We ran rev-vdW-DF2 on MoO₂Br_ads → MoO₂_ads + Br_ads on silicon-terminated Mo₅Si₃(110) (remark: this method puts whole depositions too far uphill) and found that its reaction energy (each species adsorbed separately) is 0.05 eV.

When the etch step H(g) → H (on the site's neighbour Ge), with the surface's Ge-Ge parted (the first reaction of H• near the Ge-Ge back bond of (*Ge)(*Si)(*SiH)GeH) on Si₀.₅Ge₀.₅(100)(2×1) with two H per dimer (one on each atom) (near the site: one Ge that starts bonded to Si at 2.38, Ge at 2.44, Ge at 2.44 and Ge at 2.46 Å, 1.22 nm² cell) is calculated with RPBE//r2SCAN+rVV10 (remark: not checked against measurements; one random arrangement of the alloy), the reaction energy (from the separated reactants to the product) is -0.97 eV.

When the reaction Rh(hfac)(CO)2* + H* → Rh(CO)2* + Hhfac* on Rh(100) (Hhfac: hexafluoroacetylacetone (enol), hfac: hexafluoroacetylacetonate) is calculated with rev-vdW-DF2 (remark: this method puts whole depositions too far uphill), the reaction energy (each species adsorbed separately) is 0.09 eV.

When the reaction CHC(C)CH(O)CC* → CHC(C)CHO* + C2* on Ir(100) is calculated with optB88-vdW//rev-vdW-DF2 (remark: not checked against measurements), the reaction energy (each species adsorbed separately) is -0.39 eV.

We ran optB88-vdW//rev-vdW-DF2 on the reaction Al(N(CH3)2)2(dmap)* → Al(N(CH3)2)2* + dmap* on Al-terminated NiAl(100) (dmap: 1-dimethylamino-2-propoxide) (remark: this method puts whole depositions too far uphill) and found that its reaction energy (each species adsorbed separately) is -0.23 eV.

When the reaction Cu(P(CH3)3)(Cp)* + H* → Cu(P(CH3)3)* + CpH* on Al/Cu-terminated θ-CuAl2(101) is calculated with rev-vdW-DF2 (remark: this method puts whole depositions too far uphill; a bond is so stretched that an adsorbate may be little more than its pieces), the reaction energy (each species adsorbed separately) is -0.58 eV.

We ran HSE06-D3(BJ)//r2SCAN+rVV10 on the reaction H(g) + Cl* → HCl(g) (abstraction by a radical) at a surface C atom on diamond (110) (H-terminated apart from the reacting site) (neighbouring C site occupied by H, cell area 1.07 nm²) (remark: not checked against measurements) and found that its reaction energy (from the separated reactants to the separated products) is -1.36 eV, its reaction energy (from the separated reactants to the adsorbed products, before desorption) is -1.56 eV and its desorption energy of the gaseous product is 0.20 eV.

We ran rev-vdW-DF2 on hydrogen transfer from SiHCH₃* to the Sc/Si-terminated ScSi(010) surface (c < a < b axis convention) to give SiCH₃* and H* (remark: not checked against measurements) and found that its reaction energy (each species adsorbed separately) is -0.17 eV.

When the reaction O-H* + O-SnMe(NMe2)2* → (O)2SnMe(NMe2)* + HNMe2 (later ligand exchange; following O-H* + SnMe(NMe2)3 → O-SnMe(NMe2)2* + HNMe2; the grafted Sn is bonded to one O of the surface) on a-SiO₂ (4.1 OH/nm²) (cell area 1.45 nm²) is calculated with HSE06-D3(BJ)//r2SCAN+rVV10 with a ωB97M-V cluster correction (remark: not checked against measurements; one patch of a glass that a learned potential made), the reaction energy (to the separated products) is 0.58 eV, the reaction energy (to the adsorbed products, before desorption) is -0.43 eV and the desorption energy of the gaseous product is 1.01 eV.

When the reaction N-SiH2(NHtBu)* + H → N-SiH(NHtBu)* + H2 (hydrogen abstraction by a radical; following N-H* + SiH2(NHtBu)2 → N-SiH2(NHtBu)* + tBuNH2; the grafted Si is bonded to one NH of the surface) on β-Si₃N₄(0001) surface with 6.0 NH₂/nm² and 6.0 NH/nm² (cell area 1.50 nm²) is calculated with HSE06-D3(BJ)//r2SCAN+rVV10 with a CCSD(T) cluster correction (remark: not checked against measurements), the reaction energy (from the separated reactants to the separated products) is -0.50 eV, the reaction energy (from the separated reactants to the adsorbed products, before desorption) is -0.55 eV and the desorption energy of the gaseous product is 0.05 eV.

We ran ωB97M-V//r2SCAN+rVV10 on the reaction OH* + AcOH → OAc* + H2O (surface group's replacement) on hydroxylated wurtzite ZnO(0001) with 5.6 bridging OH/nm² (1.08 nm² supercell) (remark: not checked against measurements; the polar slab has an unscreened field; the product isn't quite the equation's) and found that its reaction energy (from the separated reactants to the separated products) is -0.96 eV, its reaction energy (from the separated reactants to the adsorbed products, before desorption) is -2.06 eV and its desorption energy of the gaseous product is 1.10 eV.

We ran RPBE//r2SCAN+rVV10 on the reaction Br* + H* → HBr(g) (recombinative desorption) at facing atoms of two dimer rows (Ge-Br and Ge-H) on Ge(001)-(2×1):H surface, apart from the reacting sites (2.56 nm² supercell) (remark: not checked against measurements; its electronic state is in doubt) and found that its reaction energy (to the separated products) is 2.06 eV, its reaction energy (to the adsorbed products, before desorption) is 2.10 eV and its desorption energy of the gaseous product is -0.04 eV.

We ran optB88-vdW//rev-vdW-DF2 on CCHC(O)O* → CCHCO* + O* on Pt(111) (remark: not checked against measurements) and found that its reaction energy (each species adsorbed separately) is 0.34 eV.

When the reaction Si-O + H2S → Si-SH + H-O of one molecule with one Si-O bond in organosilicate glass (SiCOH) with one methyl group to each Si (modelled as Si22C22O33H66) (at one 1.63 Å bond picked for a low transition state, with the attacked Si bonded to 3 O and 1 C, and the leaving O to 2 Si at an angle of 132° to the bond) is calculated with r2SCAN on r2SCAN+rVV10 geometries (remark: the same calculation in r2SCAN+rVV10 missed its lab check on reaction energies; the glass is a bond-switching model), the reaction energy (from the free gas and the empty glass, negative if favourable) is 0.92 eV.

When the reaction Ti(CH3)(Cp)* → Ti(Cp)* + CH3* on Si/Ti-terminated C54-TiSi2(131) (axes a < b < c) is calculated with r2SCAN+rVV10//rev-vdW-DF2 (remark: this method puts whole depositions too far uphill), the reaction energy (each species adsorbed separately) is 0.58 eV.

When Al(CH₃)₃* dissociation to Al(CH₃)₂* and CH₃* on the Al-terminated RuAl(100) surface at a precoverage of 13.0 F nm⁻² (supercell area of 1.07 nm²) is calculated with r2SCAN+rVV10//rev-vdW-DF2 (remark: this method puts whole depositions too far uphill; the surface itself rearranges; the layer rearranges into a higher form than its reference, and a lower one may exist), the reaction energy (each species adsorbed separately) is -1.01 eV.

We ran r2SCAN+rVV10 on the reaction Cl* + H* → HCl(g) (recombinative desorption) at neighbouring atoms of two dimers in one row (Si-Cl and Si-H) on otherwise H-terminated Si₀.₂₅Ge₀.₇₅(001)-(2×1) (2.51 nm² supercell) (remark: not checked against measurements; one random arrangement of the alloy) and found that its reaction energy (to the separated products) is 3.19 eV, its reaction energy (to the adsorbed products, before desorption) is 2.97 eV and its desorption energy of the gaseous product is 0.22 eV.

When CH₃N(CH₃)CH₂CH₂NCH(ads) → CH₃N(CH₃)CH₂CH₂N(ads) + CH(ads) on Ni₂Al₃(101̄1) with Al termination is calculated with rev-vdW-DF2 (remark: not checked against measurements), the reaction energy (each species adsorbed separately) is -1.42 eV.

When the ligand transfer F* + Al(CH3)3 → CH3* + AlF(CH3)2, which hands CH3 to a top Zr atom (originally bonded to 6 F; already with 1 CH3 in place of as many F) on β-ZrF₄(100) slab (1.54 nm² supercell) is calculated with RPBE//r2SCAN+rVV10 (remark: not checked against measurements; the product has a lower form), the reaction energy (from the most strongly bound state found to the separated products) is 0.78 eV.

When the reaction Ni(iPr-dad)2* + O* → Ni(CH3CH(CH3)NCHCHNC(CH3)CH3)(iPr-dad)* + OH* on Ni(111) (iPr-dad: 1,4-diisopropyl-1,4-diazabutadiene) is calculated with optB88-vdW//rev-vdW-DF2 (remark: this method puts whole depositions too far uphill; close to its periodic image, so may depend on the cell's size), the reaction energy (each species adsorbed separately) is -0.54 eV.

When the reaction MoCp(CO)(NO)* → MoCp(NO)* + CO* on Mo(111) is calculated with optB88-vdW//rev-vdW-DF2 (remark: this method puts whole depositions too far uphill), the reaction energy (each species adsorbed separately) is 0.23 eV.

When the reaction Si-O + HBr → Si-Br + H-O of one molecule with one Si-O bond in amorphous fluorinated silicon oxide (SiOF) with 7 at.% fluorine (simulation cell Si₃₆F₈O₆₈) (typical-bond average, N = 3) is calculated with rev-vdW-DF2 on r2SCAN+rVV10 geometries (remark: the same calculation in r2SCAN+rVV10 missed its lab check on reaction energies; the glass is a bond-switching model; at some sites the attacked bond doesn't fully break), the reaction energy (from the free gas and the empty glass, negative if favourable) is 1.09 eV.

We ran rev-vdW-DF2 on the dissociation of adsorbed H₂O into OH* and H* on Ru(0001) bearing 2.9 trimethylenemethane per nm² (1.02 nm² cell, tmm: trimethylenemethane) (remark: not checked against measurements) and found that its reaction energy (each species adsorbed separately) is -0.50 eV.

We ran RPBE//r2SCAN+rVV10 on the etch step SF4(g) → F (on 2 Ga) + SF3 (on 1 O) (SF4 breaking its S-F bond) on clean (010)-oriented β-Ga₂O₃ surface (cell area 1.37 nm²) (remark: not checked against measurements; the surface is metastable, as it has a lower form) and found that its reaction energy (from the separated reactants to the product) is -1.04 eV.